At the MACE-MPA-0 (machine-learned potential) level, the Re-Ga compound Re₅Ga [Cmmm] shows a G_VRH of 37.72 GPa, an E_Hill of 108.0 GPa, a ν_VRH of 0.432, a polycrystalline longitudinal sound velocity of 4.129 km/s, an aggregate shear-wave velocity V_S of 1.432 km/s and a Debye temperature from elastic constants of 196.3 K.
According to PET-MAD-S 1.6 (machine-learned potential), FrPdH [Cmcm] has a G_VRH of 5.33 GPa, an E_Hill of 14.57 GPa, a ν_VRH of 0.366, a polycrystalline longitudinal sound velocity of 1.962 km/s, an aggregate shear-wave velocity V_S of 0.903 km/s and a Debye temperature from elastic constants of 99.81 K.